Computed values

Q: What does r²SCAN give for iron substituting for gallium at the Au(001)/β-Ga2O3(100) interface (2D concentration of 2.83×10¹⁴ atoms per cm²) (remark: an idealized interface; this method failed its lab check on Si and Ge)?
A: The energy cost of moving the impurity from the main interface site to a substitutional Ga site in the bulk of β-Ga2O3 is 0.23 eV, the E(Ga site, 6th atomic layer of β-Ga2O3) − E(main interface site) is 0.22 eV, the substitutional site energy on the Ga site in the fourth atomic layer of β-Ga2O3, relative to the main interface site is 0.38 eV and the substitutional site energy on the Ga site in the first atomic layer of β-Ga2O3, relative to the main interface site is 0.00 eV.

Q: What does HSE06 give for Ga in place of Si at the interface of NiSi(001) on Si(001) (1.12×10¹⁴ per cm²) (remark: the contact is strongly strained; an idealized interface; the same calculation in r2SCAN failed its lab check)?
A: The relative energy when substituting for Si in the bulk-like region of Si (main interface site = 0) is 1.47 eV, the E_rel (substitutional, Si atomic layer 3, main interface site = 0) is 0.93 eV, the energy at the Si site in the second atomic layer of NiSi relative to the main interface site is 0.00 eV and the energy for Si-site substitution in the NiSi interior with respect to the main interfacial site is 0.55 eV.

Task: estimate the HSE06 result for an interstitial F atom at the GeO2-on-Ge(111) interface (2D concentration of 1.79×10¹⁴ atoms per cm²) (remark: another sort of site lies lower; a nearly equal site gives another shift; energies inside the insulator are largely the cost of charging the slab; an idealized interface; this method failed its lab check).
Answer: interstitial site energy in the bulk-like region of Ge, referenced to the main interfacial site 0.80 eV, E(interstitial at interface) − E(main interface site) -0.03 eV and ΔE(X_O, interface) vs. main interface site -0.48 eV

Task: estimate the r²SCAN result for interstitial Cu at the Si/Si0.75Ge0.25(001) interface (2D concentration of 1.66×10¹⁴ atoms per cm²) (remark: the alloy is an ordered stand-in).
Answer: ΔE (main interface site → interstitial site in bulk Si0.75Ge0.25) 0.09 eV, E(interstitial at interface) − E(main interface site) 0.00 eV and interstitial site energy in the bulk-like region of Si, referenced to the main interfacial site 0.02 eV

Q: What does r²SCAN give for N_Si substitutional impurity at the CoSi2(110)∥Si(110) interface (2D concentration of 1.59×10¹⁴ atoms per cm²) (remark: another sort of site lies lower; the contact is strongly strained; a lone dopant may differ; an idealized interface; this method failed its lab check)?
A: The relative energy when substituting for Si in the bulk-like region of Si (main interface site = 0) is 0.91 eV, the interstitial site energy in the bulk-like region of Si, referenced to the main interfacial site is 0.64 eV, the relative energy when substituting for Si in the 5th Si atomic layer (main interface site = 0) is 0.89 eV, the E_rel (substitutional, Si atomic layer 3, main interface site = 0) is 0.81 eV, the solute energy relative to the main interface site (Si site, second atomic layer on the Si side) is 0.65 eV and the energy on the substitutional site in the first atomic layer of Si relative to the main interface site is 0.00 eV.

Task: estimate the r²SCAN result for hydrogen interstitial at the NiSi(212)/Si(001) interface (2D concentration of 1.69×10¹⁴ atoms per cm²) (remark: a nearly equal site gives another shift; the contact is strongly strained; an idealized interface; this method failed its lab check).
Answer: interstitial site energy in the bulk-like region of Si, referenced to the main interfacial site 1.42 eV, E(interstitial at interface) − E(main interface site) 0.00 eV and ΔE (main interface site → interstitial site in bulk NiSi) 0.72 eV

Q: What does r²SCAN give for Te_Si at the NiSi(010)/Si(001) interface (2D concentration of 1.69×10¹⁴ atoms per cm²) (remark: a nearly equal site gives another shift; a lone dopant may differ; an idealized interface; this method failed its lab check)?
A: The relative energy when substituting for Si in the bulk-like region of Si (main interface site = 0) is 1.24 eV, the substitutional impurity energy in the seventh atomic plane of silicon, referenced to the principal interface site is 1.23 eV, the E_rel (substitutional, Si atomic layer 3, main interface site = 0) is 0.50 eV, the solute energy relative to the main interface site (Si site, second atomic layer on the Si side) is 0.00 eV, the energy on the substitutional site in the first atomic layer of Si relative to the main interface site is 0.20 eV and the site energy w.r.t. the main interface site (substituting for Si, 1st NiSi atomic layer) is 0.49 eV.

Q: What does r²SCAN give for S substituting for Si at the C49-TiSi2(010)/Si(001) interface (2D concentration of 1.69×10¹⁴ atoms per cm²) (remark: a nearly equal site gives another shift; the contact is strongly strained; an idealized interface; this method failed its lab check)?
A: The relative energy when substituting for Si in the bulk-like region of Si (main interface site = 0) is 3.31 eV, the energy for Si-site substitution in the sixth atomic plane of Si with respect to the main interfacial site is 3.19 eV, the E_rel (substitutional, Si atomic layer 3, main interface site = 0) is 2.14 eV, the energy on the substitutional site in the first atomic layer of Si relative to the main interface site is 1.40 eV, the E(X_Si, first atomic layer of C49-TiSi2) − E(X, main interface site) is 0.00 eV and the energy difference between X_Si in bulk C49-TiSi2 and the impurity at the main interface site (bulk minus interface) is 2.49 eV.

Task: estimate the HSE06 result for SiO2/Si(110) abrupt interface with Al substituted for Si (2D concentration of 1.59×10¹⁴ atoms per cm²) (remark: energies inside the insulator are largely the cost of charging the slab; an idealized interface; this method failed its lab check).
Answer: relative energy when substituting for Si in the bulk-like region of Si (main interface site = 0) 0.66 eV and energy on the substitutional site in the first atomic layer of Si relative to the main interface site 0.00 eV

Q: What does r²SCAN give for SiO2/Si(001) interface with As substituted for Si, modeled with a dimer (2D concentration of 1.69×10¹⁴ atoms per cm²) (remark: energies inside the oxide are probably several eV too high; an idealized interface; this method failed its lab check)?
A: The relative energy when substituting for Si in the bulk-like region of Si (main interface site = 0) is 0.10 eV, the energy for Si-site substitution in the sixth atomic plane of Si with respect to the main interfacial site is 0.14 eV, the E_rel (substitutional, Si atomic layer 3, main interface site = 0) is 0.14 eV, the solute energy relative to the main interface site (Si site, second atomic layer on the Si side) is 0.00 eV, the energy on the substitutional site in the first atomic layer of Si relative to the main interface site is 1.49 eV and the energy for Si-site substitution in the SiO2 interior with respect to the main interfacial site is 6.49 eV.

Q: What does HSE06 give for S_Si substitutional impurity at the NiSi(001)∥Si(001) interface (2D concentration of 1.12×10¹⁴ atoms per cm²) (remark: a nearly equal site gives another shift; the contact is strongly strained; an idealized interface; the same calculation in r2SCAN failed its lab check)?
A: The relative energy when substituting for Si in the bulk-like region of Si (main interface site = 0) is 2.32 eV, the E_rel (substitutional, Si atomic layer 3, main interface site = 0) is 0.37 eV, the solute energy relative to the main interface site (Si site, second atomic layer on the Si side) is 0.00 eV, the energy on the substitutional site in the first atomic layer of Si relative to the main interface site is 0.10 eV and the energy for Si-site substitution in the NiSi interior with respect to the main interfacial site is 1.82 eV.

Q: What does HSE06 give for B_Si at the Er3Si5(11-21)/Si(001) interface (2D concentration of 1.69×10¹⁴ atoms per cm²) (remark: another sort of site lies lower; a lone dopant may differ; an idealized interface; the same calculation in r2SCAN failed its lab check)?
A: The relative energy when substituting for Si in the bulk-like region of Si (main interface site = 0) is 0.87 eV, the E_rel (substitutional, Si atomic layer 3, main interface site = 0) is 0.42 eV, the energy at the Si site in the second atomic layer of Er3Si5 relative to the main interface site is 0.14 eV, the E(Si site, Er3Si5 atomic layer 3) − E(main interface site) is 0.00 eV and the energy for Si-site substitution in the Er3Si5 interior with respect to the main interfacial site is 0.03 eV.